{"formula": "orthorhombic barium strontium vanadium oxide (Ba3SrV2O8)", "sg": "Amm2", "xc": "DFT-r2SCAN", "average bond length from Ba to its 9 closest atoms [Å]": 2.762}